Simulation summary

crystal	space group	case	experimental value	functional	remark	result
Mo1 Ti5	P-3m1, trigonal	-	-	r²SCAN	-	density ρ 5.594 g/cc; average nearest-neighbor distance 2.732 Å; unit-cell edge length a 4.512 Å; c-axis lattice parameter 5.645 Å; mean distance between the Ti site and its first-shell neighbors 2.939 Å
Co2 Mn1 Ni9	I4/mmm, tetragonal	I4/mmm order with 56% unlike pairs	-	r²SCAN	-	density ρ 8.970 g/cc; average nearest-neighbor distance 2.458 Å; unit-cell edge length a 4.953 Å; c-axis lattice parameter 21.16 Å
Be3 Mn4 S6 Se1	R3m, rhombohedral	-	-	r²SCAN	-	density ρ 3.199 g/cc; average nearest-neighbor distance 2.262 Å; unit-cell edge length a 3.744 Å; c-axis lattice parameter 66.44 Å; ⟨d⟩ from the Mn site to its 4 NNs 2.398 Å
MnO4	P2/m	spins alternating (010) planes	-	rev-vdW-DF2	-	density ρ 3.780 g/cc; average nearest-neighbor distance 1.605 Å
Al6 Nb1 Ta1	Cmmm, orthorhombic	-	-	r²SCAN	-	density ρ 5.762 g/cc; average nearest-neighbor distance 2.709 Å; unit-cell edge length a 5.423 Å; unit-cell parameter b 16.27 Å; c-axis lattice parameter 8.541 Å
C10H10Br4N2Pt	C2/m, monoclinic	-	-	rVV10	-	density ρ 3.267 g/cc; average nearest-neighbor distance 1.364 Å; unit-cell edge length a 10.34 Å; unit-cell parameter b 12.23 Å; c-axis lattice parameter 6.824 Å; ∠(a, c) of the conventional cell 127.5 °
Al3 In1 O6	C2/m, monoclinic	-	-	r²SCAN	-	density ρ 4.516 g/cc; average nearest-neighbor distance 1.827 Å; unit-cell edge length a 10.68 Å; unit-cell parameter b 3.181 Å; c-axis lattice parameter 6.639 Å; ∠(a, c) of the conventional cell 108.1 °
C4GeSi7	P3m1	-	-	r²SCAN	-	density ρ 3.059 g/cc; average nearest-neighbor distance 1.981 Å; unit-cell edge length a 3.423 Å; c-axis lattice parameter 16.97 Å; ⟨d⟩ from the C site to its 4 NNs 2.007 Å
Bi5 P1 Sc6	C2/m, monoclinic	-	-	r²SCAN	-	density ρ 7.252 g/cc; average nearest-neighbor distance 2.841 Å; unit-cell edge length a 7.243 Å; unit-cell parameter b 12.51 Å; c-axis lattice parameter 7.217 Å; ∠(a, c) of the conventional cell 109.6 °
Ti3Cu2In3	P-62m	-	-	r²SCAN	-	density ρ 7.384 g/cc; average nearest-neighbor distance 2.707 Å; unit-cell edge length a 7.175 Å; c-axis lattice parameter 3.103 Å; ⟨d⟩ from the Cu site to its 11 NNs 2.775 Å
Mn2Hg2SeTe3	Cm	-	-	r²SCAN	-	density ρ 6.269 g/cc; average nearest-neighbor distance 2.695 Å; unit-cell edge length a 7.833 Å; unit-cell parameter b 4.523 Å; c-axis lattice parameter 14.78 Å; ∠(a, c) of the conventional cell 100.2 °
C1 Ga1 Re2	P63/mmc, hexagonal	-	-	r²SCAN	-	density ρ 15.12 g/cc; average nearest-neighbor distance 2.285 Å; unit-cell edge length a 2.865 Å; c-axis lattice parameter 14.04 Å; ⟨d⟩ from the Re site to its 3 NNs 2.144 Å
Pd2 Sn2 U1	I4/mmm, tetragonal	-	-	PBEsol	-	density ρ 10.87 g/cc; average nearest-neighbor distance 2.755 Å; unit-cell edge length a 4.326 Å; c-axis lattice parameter 11.24 Å; ⟨d⟩ from the Sn site to its 5 NNs 2.627 Å
Co1 F3 Tl1	P4/mmm, tetragonal	-	-	r²SCAN	-	density ρ 7.675 g/cc; average nearest-neighbor distance 2.220 Å; unit-cell edge length a 4.091 Å; c-axis lattice parameter 4.141 Å; ⟨d⟩ from the Tl site to its 12 NNs 2.905 Å
Hf1 S10 Ti4	P-3m1, trigonal	-	-	r²SCAN+D3(BJ)	-	density ρ 3.885 g/cc; average nearest-neighbor distance 2.442 Å; unit-cell edge length a 3.454 Å; c-axis lattice parameter 28.57 Å; ⟨d⟩ from the S site to its 3 NNs 2.442 Å
Fr3HBr2	P-3m1	-	-	HSE06	-	density ρ 4.887 g/cc; average nearest-neighbor distance 3.567 Å; unit-cell edge length a 5.086 Å; c-axis lattice parameter 12.59 Å; ⟨d⟩ from the Br site to its 6 NNs 3.707 Å
Hg1 Li2 Se3 Si1 Te1	P1, triclinic	P1 order with 67% unlike pairs	-	PBEsol	-	density ρ 4.955 g/cc; average nearest-neighbor distance 2.423 Å
Cd4 S3 Sn2 Te3	P3m1, trigonal	-	-	r²SCAN	-	density ρ 6.356 g/cc; average nearest-neighbor distance 2.888 Å; unit-cell edge length a 4.153 Å; c-axis lattice parameter 20.40 Å; ⟨d⟩ from the Cd site to its 6 NNs 2.890 Å
Ba1 Cr3 O4	Cmmm, orthorhombic	-	-	r²SCAN	not the ground state	density ρ 4.660 g/cc; average nearest-neighbor distance 2.100 Å; unit-cell edge length a 5.726 Å; unit-cell parameter b 11.38 Å; c-axis lattice parameter 3.907 Å; ⟨d⟩ from the Cr site to its 4 NNs 2.001 Å
Ce2 Cl1 N1 O1	P3m1, trigonal	P3m1 order with 50% unlike pairs	-	PBEsol	-	density ρ 6.159 g/cc; average nearest-neighbor distance 2.431 Å; unit-cell edge length a 7.847 Å; c-axis lattice parameter 6.992 Å
Co1 Rh3	Pm-3m, cubic	+1.5% uniaxial strain along [110]	-	PBEsol	-	density ρ 11.75 g/cc; average nearest-neighbor distance 2.630 Å; shortest Rh–X distance (X in the first shell) 2.630 Å; longest Rh–neighbour distance in the first coordination sphere 2.672 Å; average strain perpendicular to the loading direction -0.375 %
Pb1 Se4 Sn1 Zn2	Pmmm, orthorhombic	-	-	r²SCAN	-	density ρ 6.740 g/cc; average nearest-neighbor distance 2.855 Å; unit-cell edge length a 4.065 Å; unit-cell parameter b 5.739 Å; c-axis lattice parameter 8.157 Å; ⟨d⟩ from the Se site to its 6 NNs 2.876 Å
Sc3Ir2Cd3	P-62m	-	-	r²SCAN	-	density ρ 9.157 g/cc; average nearest-neighbor distance 2.822 Å; unit-cell edge length a 7.511 Å; c-axis lattice parameter 3.179 Å; ⟨d⟩ from the Cd site to its 12 NNs 3.094 Å
Cr2GaN	R-3m	-	Cr2GaN (hexagonal, P63/mmc): density 6.82 g/cm³ (calculated from lattice parameters)	r²SCAN	-	density ρ 6.645 g/cc; average nearest-neighbor distance 2.184 Å; unit-cell edge length a 2.911 Å; c-axis lattice parameter 19.18 Å; shortest interatomic distance involving Ga 2.665 Å